RPBE on r2SCAN geometries gives the N vacancy at the coherent twin boundary through the cations on (111) in HfN [Fm-3m] (remark: not checked against measurements; the reference site may not be converged) a segregation energy at the site closest to the fault plane (negative = bound) of -0.005 eV.

rev-vdW-DF2 gives S in place of one Si atom 2.1 Å below the Sc-terminated ScSi(010) surface (axes c < a < b) (remark: this method missed its lab check on pure metals; run without spin, though it may be magnetic; reference state: run without spin, though it may be magnetic) an energy of segregation from the corresponding site 5.4 Å deep to this site (negative if favorable) of -0.31 eV.

PBEsol on r2SCAN geometries gives Pt-site W at the energy barrier top for 1/6[112̄] shear on (111) in cubic Pt [Fm3̄m, no. 225] (remark: not checked against measurements; the reference site may not be converged) a segregation energy at the site closest to the fault plane (negative = bound) of -0.042 eV and a minimum segregation energy among sites near the fault, negative if attractive of -0.042 eV.

RPBE on rescaled rev-vdW-DF2 geometries predicts that ε-TaN(101̄1), N-terminated, with one top-plane N replaced by Zr (zirconium relaxes away from the ideal site) (remark: the same calculation in rev-vdW-DF2 missed its lab check on pure metals; reference state: metastable, as a structure with a displaced host atom lies over 1 eV lower) has an energy of segregation from the corresponding site 4.8 Å deep to this site (negative if favorable) of -7.69 eV.